Simulation summary

- Ba<sub>4</sub>AgAu<sub>3</sub> (Pmm2): r2SCAN 5p orbital population per Ba atom (occupied states) 6.0, centre of gravity of the occupied Ba 5p states with respect to the Fermi energy -14.35 eV, 4d orbital population per Ag atom (occupied states) 9.9, centre of gravity of the occupied Ag 4d states with respect to the Fermi energy -5.07 eV, 5d orbital population per Au atom (occupied states) 9.8, centre of gravity of the occupied Au 5d states with respect to the Fermi energy -4.60 eV
- HoCo4B (P6/mmm): r2SCAN 5d orbital population per Ho atom (occupied states) 2.3, centre of gravity of the occupied Ho 5d states with respect to the Fermi energy -2.90 eV, 3d orbital population per Co atom (occupied states) 7.8, centre of gravity of the occupied Co 3d states with respect to the Fermi energy -2.49 eV, 2p orbital population per B atom (occupied states) 2.7, centre of gravity of the occupied B 2p states with respect to the Fermi energy -4.25 eV